First-principles data

Zn2SSe [P3m1], neutral Cu interstitial, under +1% of biaxial strain in the (0001) plane, 36-atom cell, from the pure elements by LDA (remark: doubtful: it includes the strain energy of another functional's geometry) -> formation energy E_f 2.10 eV
CGe₂Si₃ [I-4m2], point defect Si_Ge×, supercell size: 30 atoms, reference: pure elements by TPSS (remark: doubtful: it includes the strain energy of another functional's geometry) -> formation energy E_f -0.54 eV
GeSiN2O [P21], neutral Si vacancy, 30-atom cell, from the pure elements by LDA (remark: doubtful: it includes the strain energy of another functional's geometry) -> formation energy E_f 13.36 eV
AlGaIn₂O₆ [P1], point defect V_O× (next to 3 In), supercell size: 30 atoms, reference: pure elements by SevenNet-l3i5+D3(BJ) (machine-learned potential) -> formation energy E_f 2.61 eV
Ga₂InN₆Sc₃ [P3m1], point defect Sc_In×, supercell size: 48 atoms, reference: pure elements by r²SCAN+rVV10 -> formation energy E_f -4.54 eV
orthorhombic B₂Ru, point defect B_Ru×, supercell of 24 atoms, under ruthenium-rich conditions by r²SCAN+rVV10 (remark: doubtful: it includes the strain energy of another functional's geometry) -> formation energy E_f 4.90 eV
bixbyite In₂O₃ [Ia-3], point defect V_O×, supercell of 40 atoms, under indium-rich conditions by PBEsol -> formation energy E_f 1.01 eV
C₄Si₃Ta [P3m1], point defect C_Si× (site 1 of 3), supercell size: 32 atoms, reference: pure elements by PBEsol (remark: doubtful: it includes the strain energy of another functional's geometry) -> formation energy E_f 4.10 eV
WMo3S4Se4 [Cm], neutral Se vacancy (site 2 of 4), 24-atom cell, from the pure elements by AM05 (remark: doubtful: it includes the strain energy of another functional's geometry) -> formation energy E_f 2.98 eV
O₄SiSn [Cmmm], point defect Sn_Si×, supercell size: 24 atoms, reference: pure elements by LDA (remark: doubtful: it includes the strain energy of another functional's geometry) -> formation energy E_f 3.16 eV
GeN₈Si₂Sn₃ [Pm], point defect Si_Sn× (site 2 of 3), supercell size: 28 atoms, reference: pure elements by PBE (remark: doubtful: it includes the strain energy of another functional's geometry) -> formation energy E_f -2.97 eV
3C-SiC [F-43m], neutral Li interstitial, 54-atom cell, Si-rich by PET-OMat-S (machine-learned potential) -> formation energy E_f 1.01 eV
rock-salt OZn, point defect V_O×, supercell of 32 atoms, under zinc-rich conditions by PBE+D4 (remark: doubtful: it includes the strain energy of another functional's geometry) -> formation energy E_f 1.41 eV
C₂TaZr [R-3m], point defect V_Ta×, supercell size: 28 atoms, reference: pure elements by optB86b-vdW (remark: doubtful: it includes the strain energy of another functional's geometry) -> formation energy E_f 6.61 eV
AlGaRu₂ [P4/mmm], point defect V_Ru×, supercell size: 32 atoms, reference: pure elements by PET-OMAD-S (machine-learned potential) -> formation energy E_f 0.83 eV
C₆Ta₅Zr [P-3m1], point defect Cᵢ×, supercell size: 36 atoms, reference: pure elements by PBE -> formation energy E_f 4.51 eV